At the PET-OMAD-S (machine-learned potential) level, SrCuAgGeS₃Se (P1) (pressurized to 2 GPa) shows a lowest optical phonon at the zone centre (negative if imaginary) of 44.02 cm⁻¹. According to SG4, RuB (P6̄m2) has a density of states within about 0.2 eV of the Fermi level of 0.267 states/eV per atom and a mean Fermi velocity of 6.744 10⁵ m/s. According to PBEsol on HSE06 bands + SOC, ordered Ge₀.₁₂₅Si₀.₈₇₅ (P4̄3m) (under uniaxial strain of +2.4% in the [111] direction) (remark: doubtful) has an electron mobility at 300 K (mean over directions) of 1670 cm²/(V s), an electron mobility at 300 K (along the stress) of 2659 cm²/(V s), an electron mobility at 300 K (across the stress, on average) of 1176 cm²/(V s), a hole mobility at 300 K (mean over directions) of 1208 cm²/(V s), a hole mobility at 300 K (along the stress) of 428.0 cm²/(V s) and a hole mobility at 300 K (across the stress, on average) of 1597 cm²/(V s). According to r2SCAN+D3(BJ), CsNaZnS2 (C2/c) has a hole mass (harmonic mean over directions) of 0.906 m_e. At the r²SCAN level, Mg3Zn2CdCl6 (C2/m) (remark: doubtful: it relaxed to a cell whose proportions differ from the given one's by over 8%) shows a volume of 26.8 Å³ per atom. According to DD-r2SCANH, AlNbO₄ (F4̄3m) (pressurized to 4 GPa) has a theoretical smallest direct gap of 9.286 eV. According to GGA-PBEsol, Zr₂TiRh (P4/mmm) has a volume of 18.2 Å³ per atom. At the GGA-PBEsol level, HfSnGe2O8 (P2/m) shows a mean electron effective mass of 0.26 electron masses.